DFT results

Calculations on CdZnSrF6 in P312, No. 149 (+1% biaxial strain in the (0001) plane) with r²SCAN+D4 yield an average high-frequency dielectric constant of 2.207, a directionally averaged long-wavelength refractive index of 1.486 and an extraordinary minus ordinary refractive index of -0.043.

Calculations on ordered Mg0.75Hg0.25S0.5Se0.5 in Pmm2, No. 25 with PBEsol yield an average high-frequency dielectric constant of 5.556 and a directionally averaged long-wavelength refractive index of 2.357.

With PBEsol, we obtain for Zr2Pt2AlSb in I-42d (remark: doubtful) an average high-frequency dielectric constant of 17.51 and a directionally averaged long-wavelength refractive index of 4.184.

With r²SCAN, we obtain for VLi2KSe4 in I-42m, No. 121 (remark: doubtful) an average high-frequency dielectric constant of 5.721 and a directionally averaged long-wavelength refractive index of 2.392.

Calculations on Sc2Sr2O5 in P4/mmm, No. 123 with r²SCAN+D3(BJ) yield an average high-frequency dielectric constant of 3.935, a directionally averaged long-wavelength refractive index of 1.984 and an extraordinary minus ordinary refractive index of -0.044.

Calculations on Ba4SeS3I4 in C2, No. 5 with PBEsol yield an average high-frequency dielectric constant of 4.713 and a directionally averaged long-wavelength refractive index of 2.171.

With PBEsol, we obtain for BeInAlTeSe3 in P1 (at 1.5 GPa) (remark: doubtful) an average high-frequency dielectric constant of 7.897 and a directionally averaged long-wavelength refractive index of 2.810.

Calculations on AuBS2 in I-42d, No. 122 with PBEsol yield an average high-frequency dielectric constant of 10.69 and a directionally averaged long-wavelength refractive index of 3.270.

With r²SCAN, we obtain for YInO3 in Cm an average high-frequency dielectric constant of 4.321 and a directionally averaged long-wavelength refractive index of 2.079.

With r²SCAN+D4, we obtain for Sr2LiO2Br in R-3m an average high-frequency dielectric constant of 3.067, a directionally averaged long-wavelength refractive index of 1.751 and an extraordinary minus ordinary refractive index of -0.097.

Calculations on TaNa3Se2Po2 in Fmm2, No. 42 with PBEsol (remark: doubtful) yield an average high-frequency dielectric constant of 7.855 and a directionally averaged long-wavelength refractive index of 2.803.

Calculations on Li2BeS2 in Ibam with r²SCAN+D3(BJ) yield an average high-frequency dielectric constant of 4.330 and a directionally averaged long-wavelength refractive index of 2.081.

With LDA, we obtain for PdCaF6 in Fm-3m, No. 225 an average high-frequency dielectric constant of 2.364, a directionally averaged long-wavelength refractive index of 1.538 and an extraordinary minus ordinary refractive index of 0.000.

Calculations on AuLaSrSTe2 in Cmcm, No. 63 (+0.8% biaxial strain in the (001) plane) with PBEsol (remark: doubtful) yield an average high-frequency dielectric constant of 10.22 and a directionally averaged long-wavelength refractive index of 3.198.

With PBEsol, we obtain for PbSnMo2O8 in P21, No. 4 an average high-frequency dielectric constant of 4.582 and a directionally averaged long-wavelength refractive index of 2.140.

With LDA, we obtain for ordered Cd0.5Mg0.5S0.75Se0.25 in Pmm2, No. 25 (at 3 GPa) an average high-frequency dielectric constant of 5.361 and a directionally averaged long-wavelength refractive index of 2.315.

With PBEsol, we obtain for ZnSiAsP in I212121 (remark: doubtful) an average high-frequency dielectric constant of 11.80 and a directionally averaged long-wavelength refractive index of 3.436.

Calculations on barium aluminum oxide in I41/a, No. 88 with EV93 yield an average high-frequency dielectric constant of 3.670, a directionally averaged long-wavelength refractive index of 1.916 and an extraordinary minus ordinary refractive index of -0.024. As measured, BaAl2O4 (P63) has a refractive index of 1.683 (at 589 nm).

Calculations on InKCs2Br3Cl in Pm, No. 6 with r²SCAN yield an average high-frequency dielectric constant of 2.914 and a directionally averaged long-wavelength refractive index of 1.707.

With r²SCAN+D3(BJ), we obtain for TaK7O6 in R3, No. 146 an average high-frequency dielectric constant of 3.143, a directionally averaged long-wavelength refractive index of 1.773 and an extraordinary minus ordinary refractive index of -0.058.

Calculations on TiMg2GeO6 in C2/m, No. 12 with r²SCAN+D3(BJ)-ATM yield an average high-frequency dielectric constant of 4.412 and a directionally averaged long-wavelength refractive index of 2.100.

Calculations on Ca4CsAs3 in P4/mmm, No. 123 with PBEsol (remark: doubtful) yield an average high-frequency dielectric constant of 6.574 and a directionally averaged long-wavelength refractive index of 2.564.

Calculations on HfSi5C6 in R3, No. 146 (+3% biaxial strain in the (0001) plane) with r²SCAN+D3(BJ) yield an average high-frequency dielectric constant of 8.027, a directionally averaged long-wavelength refractive index of 2.833 and an extraordinary minus ordinary refractive index of 0.051.

Calculations on SrPb2O2I2 in C2/m with r²SCAN yield an average high-frequency dielectric constant of 4.827 and a directionally averaged long-wavelength refractive index of 2.197.